Computed values

| Compound | Symmetry | Case | Functional | Fundamental gap from Hubbard-corrected PBEsol (PBEsol+U+V) [eV] |
|---|---|---|---|---|
| TaMoO4 | I41md | element: Mo | PBEsol+U+V (U and V by linear response) | 2.37 |
| Co3CrI8 | Cc | element: Cr | PBEsol+U+V (U and V by linear response) | 1.64 |
| Mn2VO5 | C2/c | element: Mn | PBEsol+U+V (U and V by linear response) | 1.71 |
| CrAsO4 | Cmcm | element: Cr | PBEsol+U+V (U and V by linear response) | 2.70 |
| VCl2·2H2O | P21 | element: V | PBEsol+U+V (U and V by linear response) | 4.62 |
| CsFeO2 | I-42d | element: Fe | PBEsol+U+V (U and V by linear response) | 3.80 |
| NaVWCl6 | P312 | element: W | PBEsol+U+V (U and V by linear response) | 3.11 |
| scacchite (MnCl2) | R-3m | element: Mn | PBEsol+U+V (U and V by linear response) | 4.09 |
| Fe3O4 | Imma | element: Fe | PBEsol+U+V (U and V by linear response) | 2.12 |
| TiCl2F | Immm | element: Ti | PBEsol+U+V (U and V by linear response) | 3.41 |